First-principles data

an unsupported 2-cation-layer ZrO<sub>2</sub> (-111) slab cleaved from the monoclinic P21/c phase (with 4 × (O replaced by 2 F) on each face per 44 Å² cell) was studied in r²SCAN+rVV10 (remark: not checked against measurements; it may have no barrier to the lower form; only metastable; the k-mesh can miss a band edge), where its electron affinity from the bulk band edge for the surface with the higher vacuum level equals 5.63 eV and its E<sub>vac</sub> − E<sub>CBM</sub>(bulk) at the face with the lower vacuum level equals 5.57 eV.

Within DFT-r2SCAN, the Si-terminated (111) surface of fluorite NiSi<sub>2</sub> after random deposition of 8.0 H atoms/nm² and annealing (mean of 2 samples, cut with its top layer 0.78 Å above the next (Ni) layer, 151 Å² surface cell) (remark: not checked against measurements) is found to have a fraction of reflected electrons with conserved in-plane wavevector of 0.76 and an interband share of electron reflection of 0.33.

Ti(C5H5)Cl3(ad) + Al(CH<sub>3</sub>)<sub>2</sub>Cl(ad) → Ti(C5H5)Cl2(ad) + Al(CH<sub>3</sub>)<sub>2</sub>Cl<sub>2</sub>(ad) on γ-TiAl(110) (Al-terminated) was studied in RPBE//rev-vdW-DF2 (remark: this method puts whole depositions too far uphill; may include the slab's own magnetism), where its ΔE<sub>r</sub> (each adsorbed species calculated separately) equals -0.57 eV.

the gas-phase reaction H2O + SiH(OSiH3)3 → H2 + Si(OH)(OSiH3)3 (second reactant: a molecular model of a hydride; surface modeled: silica) was studied in ωB97X-D3(BJ), where its H-H distance (new bond in the first product) equals 0.76 Å, its H-H Mayer bond order (new bond in the first product) equals 1.00, its length of the newly formed Si–O bond in the second product equals 1.63 Å, its Si-O Mayer BO (bond formed, product 2) equals 1.34 and its q(Si) (Hirshfeld, reaction site, second product) equals 0.61 e.

Within DLPNO-CCSD(T)/CBS//B3LYP-D4 plus ωB97M-V/SMD solvation, the splitting of SiF<sub>3</sub>-H at the Si-H bond by F⁻ under aqueous conditions (3 further explicit waters, etchant at 1 mol/L, associative path) (remark: this method missed its lab check) is found to have a Gibbs free energy of the reactant complex relative to the separated reactants at 25 °C of 31.5 kJ/mol, a ΔG for forming the first intermediate, an adduct, from the separate reactants at 25 °C of -30.6 kJ/mol, a ΔG<sub>TS2</sub> relative to the free reactants (Si-O bond forming, T = 25 °C) of -9.8 kJ/mol, a ΔG of the second intermediate vs. separated reactants (adduct, 25 °C) of -10.9 kJ/mol, a Gibbs energy of the third transition state relative to the separated reactants (Si-H breaks and 3 H transfers, 25 °C) of 57.7 kJ/mol and a relative free energy of the product complex (PC) at 25 °C, with the sum of the isolated reactants set to zero of -119.0 kJ/mol.

a polar o-phase (Pca21) HfO<sub>2</sub> (100) film with 6 layers of metal ions and vacuum on both sides (polar axis c, with 1 × (O added as a peroxide) on each face per 25 Å² cell) was studied in r²SCAN+rVV10 (remark: not checked against measurements), where its effective coordination number (ECN) in cation layer 1 from the surface, top and bottom averaged equals 5.9, its effective coordination number (ECN) in cation layer 2 from the surface, top and bottom averaged equals 6.4 and its effective coordination number (ECN) in cation layer 3 from the surface, top and bottom averaged equals 6.6.

Within r²SCAN ΔSCF on r²SCAN+rVV10 geometries, a C atom (bonded to 2 H and 2 C; one of 2 alike) of intact adsorbed BuNH2 on pristine Cu(111) (coverage 1.14 per nm²) (remark: not checked against measurements) is found to have an initial-state part of the C 1s shift (relative to C bonded to 2 H and 2 C in gaseous BuNH2, 1.52 and 1.52 Å from its heavy neighbours, after adding the adsorbate-free surface's work function) of 1.15 eV.

Within r²SCAN with semicore states, an In atom (bonded to 6 O at 2.09 to 2.40 Å) in amorphous In-Ga-Zn oxide (In:Ga:Zn = 4:2:3) (defect-free, quenched sample 5) (remark: such values missed their lab check, which had only other elements; a learned potential made the glass) is found to have a C_Q(¹¹⁵In) of 203 MHz.

Within binary-encounter-Bethe (BEB) theory on Hartree-Fock orbitals with an ωB97M-V threshold, gaseous RhMeCl2 (name: dichloro(methyl)rhodium) (remark: not checked against measurements; Hartree-Fock's electronic state may differ from DFT's; a ground state's spin is unsure) is found to have a total electron-impact ionization cross section at the peak of 13.3 Å² and a position of the maximum in the electron ionisation cross-section of 76 eV.

Within ωB97M-V//ωB97X-D3(BJ), gaseous Nb(NMe2)5 (name: pentakis(dimethylamido)niobium) is found to have a weight of Nb-centered 4d orbitals in the relaxed anion's excess-electron orbital of 75 %, a weight of N-centered 2p orbitals in the relaxed anion's excess-electron orbital of 15 % and a r<sub>rms</sub> of the extra electron's orbital in the relaxed anion of 1.8 Å.

Within rev-vdW-DF2, a 5-atom nickel cluster supported on hydroxylated α-Al<sub>2</sub>O<sub>3</sub>(0001) bearing 15.3 bridging OH per square nanometre (lowest form found, unreacted with the surface) (remark: the same calculation in r2SCAN+rVV10 missed its lab check; may include a change of the surface itself; a much lower form may have been missed; a cluster changed between flat and heaped in this method; the flat form isn't level) is found to have an E<sub>b</sub> = [n E<sub>adatom</sub>/slab − E<sub>cluster</sub>/slab − (n − 1) E<sub>slab</sub>]/n of 1.46 eV, an energy required to detach a single atom from the cluster onto the bare surface as an isolated adatom of 1.87 eV, a formation energy per atom with respect to bulk metal of 2.10 eV and a splitting energy into 3-atom + 2-atom adsorbed clusters of 2.48 eV.

Interstitial Zr in diamond cubic Si [Fd-3m] (in its lowest form at each charge) was studied in DD-r²SCAN (remark: the spin is unsure), where its P<sub>min</sub> (q = 0), lowest principal value of the elastic dipole tensor P<sub>ij</sub> (P > 0 for expansion) equals 8.0 eV, its median of the three elastic dipole tensor eigenvalues for the defect with charge 0 (positive when the crystal tends to expand) equals 8.6 eV and its maximum eigenvalue of the elastic dipole tensor P<sub>ij</sub> for q = 0 (positive = expansive) equals 8.6 eV.

Within DFT-PBEsol, a single Ag adatom on Ru(0001), with a full layer of H in fcc hollows (unreacted with the surface) (remark: the same calculation in r2SCAN+rVV10 missed its lab check) is found to have an adatom binding energy E<sub>b</sub>, free-atom reference (positive = bound) of 1.97 eV.

the silyl-transfer reaction AlH(CH<sub>3</sub>)<sub>2</sub> + SiH<sub>2</sub>Cl<sub>2</sub> → Al(SiHCl<sub>2</sub>)(CH<sub>3</sub>)<sub>2</sub> + H<sub>2</sub> in the gas phase was studied in CCSD(T)//ωB97X-D3(BJ) (remark: not checked against measurements), where its activation enthalpy at 298 K relative to the separated reactants on the singlet surface equals 109.1 kJ/mol.

Ti in place of one Ir atom in the top plane of the Ir(111) surface was studied in BEEF-vdW on rescaled rev-vdW-DF2 geometries (remark: the same calculation in rev-vdW-DF2 missed its lab check on pure metals), where its substitution energy E<sub>sub</sub> (Ti on the Ir site, elemental solid reference states) equals -2.31 eV and its energy of the impurity at this site relative to the same kind of site 4.4 Å deep (negative means more stable here) equals 0.30 eV.

the gas-phase EI fragmentation pathway AsF<sub>2</sub>Cl + e⁻ → AsF<sub>2</sub> + Cl⁺ + 2e⁻ was studied in ωB97M-V//ωB97X-D3(BJ) (remark: not checked against measurements), where its thermodynamic energy threshold E<sub>thr</sub> at 0 K equals 16.46 eV.

the gas-phase reaction Al(CH2CHCH2)(N(CH3)2)2 → Al(N(CH3)2) + CH3N(CH3)CH2CHCH2 was studied in transition-state theory on CCSD(T)//PBE0-D3(BJ) with Lindemann falloff (remark: the same calculation in ωB97M-V missed its lab check on main-group rates; the saddle lies below the separated products), where its log10 k(T, p) in s⁻¹ for T = 300 °C, p = 100 Pa, bath gas N<sub>2</sub> equals -4.7.

Within rev-vdW-DF2, a 6-atom Cu cluster on monolayer 1T-HfS2 (unreacted with the surface) (remark: the same calculation in r2SCAN+rVV10 missed its lab check; the flat form isn't level) is found to have an energy of the heaped or upright form less the flat-lying form of -0.28 eV.

Within DFT-r2SCAN, an oxygen–strontium divacancy in antiferrodistortive SrTiO<sub>3</sub> (charge 0, on the O site with 2 Ti at 1.96 Å and 4 Sr at 2.67 to 2.85 Å, atom: Ti with 5 O at 1.78 to 1.97 Å, 2.1 Å from the defect) is found to have a net Bader charge on Ti in the ground state of 2.20 e and a defect-induced change in the Bader charge on titanium of -0.09 e.

Within ωB97M-V//ωB97X-D3(BJ), ion-pair production in the gas phase (e + AsH<sub>2</sub>(SH) → AsH(SH)⁺ + H⁻ + e) (remark: not checked against measurements) is found to have a thermodynamic energy threshold E<sub>thr</sub> at 0 K of 10.12 eV.

Within DFT-HSE06, a native silicon interstitial in 3C-SiC [F-43m, cubic] (in its lowest form at each charge) (remark: not checked against measurements) is found to have a defect relaxation volume in charge state +3 at E<sub>F</sub> = E<sub>VBM</sub> of 8.7 Å³, a relaxation volume for q = +3, E<sub>F</sub> at the CBM of 7.5 Å³, a gradient of formation energy against tensile biaxial strain, (001) plane, charge +3, p-type limit (E<sub>F</sub> at VBM) of -168 meV/%, a minimum ∂E<sub>form</sub>/∂ε over orientations, uniaxial tension along [110] with lateral relaxation, charge state +3, Fermi level at E<sub>v</sub> of -93 meV/% and a strain coefficient of the formation energy (tension positive) for uniaxial loading along [110] with free lateral relaxation, most positive over orientations, charge +3, Fermi level at E<sub>V</sub> of -84 meV/%.

zinc cluster (n = 3) on a bare TiN(111) substrate with an titanium-terminated surface (lowest form found, unreacted with the surface) was studied in DFT-PBEsol (remark: the same calculation in r2SCAN+rVV10 missed its lab check; the slab's magnetism may be an artefact), where its E<sub>b</sub> = [n E<sub>adatom</sub>/slab − E<sub>cluster</sub>/slab − (n − 1) E<sub>slab</sub>]/n equals 0.12 eV, its formation energy per atom with respect to bulk metal equals -0.41 eV and its E<sub>b</sub>/n relative to isolated gas-phase atoms (positive = bound) equals 2.00 eV.

atomic H adsorbed on bare rutile SnO<sub>2</sub>(110) (coverage 0.78 per nm²) was studied in r²SCAN+rVV10 (remark: a self-trapped state could be lower; the gap nearly closes, so it's sensitive to the cell and method), where its adsorbate charge state from Bader charge analysis (net charge, electron gain negative) equals 0.62 e, its vacuum level shift upon adsorption equals -0.88 eV and its absolute Hirshfeld spin moment of the adsorbate equals 0.00 μB.

Within r²SCAN+rVV10, a shorted capacitor of wurtzite Al0.75Sc0.25N (0001) between Si-ended CoSi2(111) electrodes (8 cation planes thick, ordered alloy with zigzag chains of the rarer cation, fluorite-type CoSi2 strained to fit the film, abrupt single-domain model, planes counted from the interface that the polarization points away from) (remark: not checked against measurements; an electrode reconstructed) is found to have a cation ⟨q<sub>Bader</sub>⟩ in cation layer 7 of 2.27 e and a cation ⟨q<sub>Bader</sub>⟩ in cation layer 8 of 2.19 e.